Simulation summary

Compound  System  Theory  Electron affinity χ [eV]
zirconium tin sulfide ZrSnS4  freestanding sheet  r²SCAN  6.26